DFT results

We ran rev-vdW-DF2 on the reaction NH3* + F* → NH2* + HF* on Mo(321) precovered with 10.8 F per nm² (1.11 nm² cell) (remark: this method missed its lab check on clean surfaces' barriers; a lower minimum lies just before the saddle) and found that its activation barrier from the separately adsorbed reactants is 0.94 eV.
When the CHCHCCH(O)CH2CH2CC + O → CHCHCCH(O)CH2CHCC + OH reaction with all species adsorbed on Rh(100) is calculated with rev-vdW-DF2 (remark: this method missed its lab check), the activation barrier from the separately adsorbed reactants is 1.21 eV.